DFT results

Crystal & Space group & System & Method & Eb of one added He atom [eV] & Change in cell volume induced by one extra helium atom [Å³] & Change in total cell magnetisation on addition of one helium atom [Bohr magnetons] \\
\hline
ZrReP & Pnma & interstitial He & r2SCAN & -3.55 & 6.4 & 0.00 \\